{"formula": "Cs₂TcF₆", "sg": "P-3m1", "xc": "DFT-r2SCAN", "electron density of states mass [m_e]": 30, "effective density of conduction states at 300 K [per cm³]": 4.2e+21, "distance to the next conduction band of its spin [eV]": 0.00, "hole density of states mass [m_e]": 33, "effective density of valence states at 300 K [per cm³]": 4.8e+21, "distance to the next valence band of its spin [eV]": 0.00}
{"formula": "Ba₃Y₂O₅F₂", "sg": "I4/mmm", "xc": "DFT-r2SCAN", "electron density of states mass [m_e]": 0.57, "effective density of conduction states at 300 K [per cm³]": 1.1e+19, "distance to the next conduction band [eV]": 0.05, "hole mass [m_e]": 1.4, "hole density of states mass [m_e]": 4.7, "effective density of valence states at 300 K [per cm³]": 2.6e+20}
{"formula": "Nd₂NiO₄", "sg": "I4/mmm", "xc": "r²SCAN+U", "electron density of states mass [m_e]": 0.48, "effective density of conduction states at 300 K [per cm³]": 8.3e+18, "distance to the next conduction band of its spin [eV]": 1.32, "hole mass [m_e]": 0.98, "hole density of states mass [m_e]": 3.2, "effective density of valence states at 300 K [per cm³]": 1.5e+20}
{"formula": "MnCmO4", "sg": "I41/amd", "xc": "r²SCAN+U", "electron density of states mass [m_e]": 7.9, "effective density of conduction states at 300 K [per cm³]": 5.6e+20, "distance to the next conduction band of its spin [eV]": 0.42, "hole mass [m_e]": 3.6, "hole density of states mass [m_e]": 17, "effective density of valence states at 300 K [per cm³]": 1.8e+21}
{"formula": "K₄PdP₂S₈", "sg": "P-1", "xc": "r²SCAN+rVV10", "electron density of states mass [m_e]": 3.9, "effective density of conduction states at 300 K [per cm³]": 1.9e+20, "distance to the next conduction band [eV]": 1.19, "hole mass [m_e]": 3.9, "hole density of states mass [m_e]": 5.7, "effective density of valence states at 300 K [per cm³]": 3.4e+20}
{"formula": "C9H13ClN2O6", "sg": "P21", "xc": "r²SCAN+rVV10", "electron density of states mass [m_e]": 12, "effective density of conduction states at 300 K [per cm³]": 1e+21, "distance to the next conduction band [eV]": 0.00, "hole mass [m_e]": 6.6, "hole density of states mass [m_e]": 13, "effective density of valence states at 300 K [per cm³]": 1.1e+21}
{"formula": "SrAg₂HfF₈", "sg": "Pmmm", "xc": "DFT-r2SCAN", "electron density of states mass [m_e]": 0.58, "effective density of conduction states at 300 K [per cm³]": 1.1e+19, "distance to the next conduction band [eV]": 1.49, "hole mass [m_e]": 17, "hole density of states mass [m_e]": 16, "effective density of valence states at 300 K [per cm³]": 1.5e+21}
{"formula": "Cs₃Ac₃PaS₈", "sg": "R-3m", "xc": "r²SCAN+rVV10", "electron density of states mass [m_e]": 0.52, "effective density of conduction states at 300 K [per cm³]": 9.4e+18, "distance to the next conduction band of its spin [eV]": 0.30, "distance to the conduction bottom of the other spin [eV]": 0.07, "hole density of states mass [m_e]": 9.5, "effective density of valence states at 300 K [per cm³]": 7.3e+20}
{"formula": "C₁₄H₂₆AuF₆N₁₀Ni₂O₄P", "sg": "P-1", "xc": "r²SCAN+rVV10", "electron density of states mass [m_e]": 19, "effective density of conduction states at 300 K [per cm³]": 2.1e+21, "distance to the next conduction band of its spin [eV]": 0.33, "hole mass [m_e]": 10, "hole density of states mass [m_e]": 6.1, "effective density of valence states at 300 K [per cm³]": 3.8e+20}
{"formula": "KCuNpS₃", "sg": "Cmcm", "xc": "DFT-r2SCAN", "electron density of states mass [m_e]": 4.2, "effective density of conduction states at 300 K [per cm³]": 2.2e+20, "distance to the next conduction band of its spin [eV]": 0.00, "distance to the conduction bottom of the other spin [eV]": 0.67, "hole mass [m_e]": 3.0, "hole density of states mass [m_e]": 4.0}
{"formula": "Rb₂KCrI₆", "sg": "R-3", "xc": "r²SCAN+U+rVV10", "electron density of states mass [m_e]": 2.0, "effective density of conduction states at 300 K [per cm³]": 7.3e+19, "distance to the next conduction band of its spin [eV]": 0.13, "distance to the conduction bottom of the other spin [eV]": 1.88, "hole mass [m_e]": 2.8, "hole density of states mass [m_e]": 1.8}
{"formula": "FrLa(SeO₄)₂", "sg": "P-3", "xc": "DFT-r2SCAN", "electron density of states mass [m_e]": 0.68, "effective density of conduction states at 300 K [per cm³]": 1.4e+19, "distance to the next conduction band [eV]": 0.61, "hole mass [m_e]": 5.6, "hole density of states mass [m_e]": 9.0, "effective density of valence states at 300 K [per cm³]": 6.7e+20}
{"formula": "C₈H₆O₂", "sg": "P2₁/c", "xc": "r²SCAN+rVV10", "electron density of states mass [m_e]": 3.6, "effective density of conduction states at 300 K [per cm³]": 1.7e+20, "distance to the next conduction band [eV]": 0.00, "hole mass [m_e]": 6.2, "hole density of states mass [m_e]": 6.4, "effective density of valence states at 300 K [per cm³]": 4.1e+20}
{"formula": "NaTl2PaBr8", "sg": "P2/m", "xc": "r²SCAN+rVV10", "electron density of states mass [m_e]": 27, "effective density of conduction states at 300 K [per cm³]": 3.5e+21, "distance to the next conduction band [eV]": 0.20, "hole mass [m_e]": 2.5, "hole density of states mass [m_e]": 3.0, "effective density of valence states at 300 K [per cm³]": 1.3e+20}
{"formula": "Ca₂CdBiP", "sg": "Cmc2₁", "xc": "r²SCAN+rVV10", "electron density of states mass [m_e]": 0.16, "effective density of conduction states at 300 K [per cm³]": 1.6e+18, "distance to the next conduction band [eV]": 0.38, "hole mass [m_e]": 0.42, "hole density of states mass [m_e]": 1.6, "effective density of valence states at 300 K [per cm³]": 5e+19}
{"formula": "C₆H₈Cl₈N₄Pt", "sg": "Pnnm", "xc": "r²SCAN+rVV10", "electron density of states mass [m_e]": 8.2, "effective density of conduction states at 300 K [per cm³]": 5.9e+20, "distance to the next conduction band [eV]": 0.00, "hole mass [m_e]": 6.4, "hole density of states mass [m_e]": 10, "effective density of valence states at 300 K [per cm³]": 8.3e+20}